First-principles data

Task: estimate the r2SCAN+D3(BJ) result for ScSeF (C2/m).
Answer: volume 17.8 Å³ per atom